First-principles data

## ZrGeTeSe3 in Cmc21
r2SCAN+rVV10 results
electron effective mass m*: 0.42 m_e

## C16H19NO2 in C2
r2SCAN+rVV10 results
principal EFG component V$_{zz}$ at the N site: 3.23 ×10²¹ V/m²
N-site field-gradient asymmetry parameter: 0.56
magnitude of e²qQ/h at the N site: 1.60 MHz
N NQR frequency ν$_{NQR}$ (highest line): 1.42 MHz

## TaMoRh$_6$ in P4/mmm, #123
r2SCAN meta-GGA results
bare intraband plasma frequency ħω_p: 5.35 eV
lowest volume plasmon energy E$_p$: 9.81 eV
fraction of incident sunlight absorbed by an opaque specimen: 32 %
VLT (10 nm film): 7 %
spectral width of the indefinite-permittivity range: 0.00 eV
average imaginary part of the interband relative permittivity (800–2500 nm): 53

## PdCuZn$_6$ in R$\bar{3}$m, #166
r2SCAN meta-GGA results
optical reflectivity R at 450 nm: 60 %
optical reflectivity R at 550 nm: 59 %
optical reflectivity R at 633 nm: 55 %
optical reflectivity R at 650 nm: 54 %

## K2SrF4 in Pbam
r2SCAN meta-GGA results
mean atomic volume: 19 Å³/atom

## CsAgBeCl$_4$ in P2$_1$/m, #11
r2SCAN+rVV10 results
first-neighbor distance r(Be–Cl): 2.00 Å
first-neighbor distance r(Ag–Cl): 2.55 Å
first-neighbor distance r(Cs–Cl): 3.35 Å

## Ti$_6$AgIn$_5$ in Cmmm, #65
r2SCAN meta-GGA results
incompressibility: 101 GPa

## SrCa3Zn2 in P4mm
r2SCAN meta-GGA results
ρλ along the worst axis: 18.9 ×10⁻¹⁶ Ω m²

## SrNiPdSi2 in I-4m2
r2SCAN meta-GGA results
stiffness matrix element C$_{11}$: 176 GPa
stiffness matrix element C$_{12}$: 52.2 GPa
stiffness matrix element C$_{13}$: 64.7 GPa
stiffness matrix element C$_{33}$: 120 GPa
stiffness matrix element C$_{44}$: 63.2 GPa
stiffness matrix element C$_{66}$: 39.9 GPa

## TlHCl2 in I4/mcm
r2SCAN+rVV10 results
Tl 6s orbital occupancy per atom: 1.9
normalized first moment of the occupied Tl 6s projected density of states about the VBM: -3.20 eV
Tl 6p orbital occupancy per atom: 0.8
H 1s orbital occupancy per atom: 0.5
normalized first moment of the occupied H 1s projected density of states about the VBM: -5.91 eV
Cl 3p orbital occupancy per atom: 5.4

## Li$_2$MnS$_3$ in C2/m, #12
r2SCAN meta-GGA results
n-type DOS effective mass: 2.4 m_e
effective density of states in the conduction band at room temperature: 9.4e+19 cm^-3
separation between the lowest conduction band and the next one of the same spin: 0.06 eV
m$_h$*: 0.91 m_e
m*$_{DOS}$,h: 1.4 m_e
valence-band effective DOS at room temperature: 4e+19 cm^-3

## Ba$_3$Ti$_2$VO$_8$ in P$\bar{3}$m1, #164
r2SCAN+U results
stiffness matrix element C$_{11}$: 144 GPa
stiffness matrix element C$_{12}$: 56.1 GPa
stiffness matrix element C$_{13}$: 49.8 GPa
stiffness matrix element C$_{33}$: 229 GPa
stiffness matrix element C$_{44}$: 42.4 GPa
stiffness matrix element C$_{14}$: -0.7 GPa

## Ti5NbRu4 in P4/mmm
r2SCAN meta-GGA results
mean atomic volume: 15 Å³/atom

## HfMnNi$_6$ in P6$_3$/mmc, #194
r2SCAN meta-GGA results
magnetic moment: 0.7 μB per atom

## Ca$_3$Pd$_2$Ga$_4$ in C2/m, #12
r2SCAN meta-GGA results
density of states at the Fermi level: 0.46 per eV per atom

## CaSn2O5 in Cmcm
r2SCAN meta-GGA results
first-neighbor distance r(Sn–O): 2.00 Å
first-neighbor distance r(Ca–O): 2.18 Å

## Cs$_3$NaTh$_2$S$_6$ in C2/m, #12
r2SCAN+rVV10 results
n-type DOS effective mass: 1.5 m_e
effective density of states in the conduction band at room temperature: 4.4e+19 cm^-3
splitting between the lowest and second-lowest conduction bands: 0.27 eV
m$_h$*: 2.8 m_e
m*$_{DOS}$,h: 7.6 m_e
valence-band effective DOS at room temperature: 5.3e+20 cm^-3

## Rh3Ga in I4/mmm
r2SCAN meta-GGA results
stiffness matrix element C$_{11}$: 320 GPa
stiffness matrix element C$_{12}$: 207 GPa
stiffness matrix element C$_{13}$: 192 GPa
stiffness matrix element C$_{33}$: 349 GPa
stiffness matrix element C$_{44}$: 137 GPa
stiffness matrix element C$_{66}$: 115 GPa

## ZnTa4Te4Se4 in F-43m
r2SCAN+rVV10 results
stiffness matrix element C$_{11}$: 106 GPa
stiffness matrix element C$_{12}$: 49.3 GPa
stiffness matrix element C$_{44}$: 43.9 GPa

## La$_5$AgPb$_3$ in P6$_3$/mcm, #193
r2SCAN meta-GGA results
formation energy from the elements: -0.7 eV/atom

## Au$_2$TeSe in Cm, #8
r2SCAN+rVV10 results
Au 5d PDOS at E$_F$ (states/eV/Au atom): 0.063
Te 5s PDOS at E$_F$ (states/eV/Te atom): 0.007
Te 5p PDOS at E$_F$ (states/eV/Te atom): 0.25
Se 4p PDOS at E$_F$ (states/eV/Se atom): 0.19

## Li$_2$Cr(PO$_4$)$_2$ in Cc, #9
r2SCAN+U results
formation energy from the elements: -2.4 eV/atom

## BaMn$_4$Se$_8$ in R$\bar{3}$m, #166
r2SCAN+SOC results
MAE per unit volume: 0.28 MJ/m³
E$_{MAE}$: 0.16 meV per magnetic atom
magnetic anisotropy field H$_K$: 1.5 T
magnetic hardness parameter κ: 1.30
upper bound on (BH)_max: 42 kJ/m³
spin magnetization μ₀M: 0.46 T

## La$_2$Pd$_9$Sn$_4$ in P$\bar{3}$m1, #164
r2SCAN meta-GGA results
average Bader charge of La: 1.60 e
average Bader charge of Pd: -0.56 e
average Bader charge of Sn: 0.46 e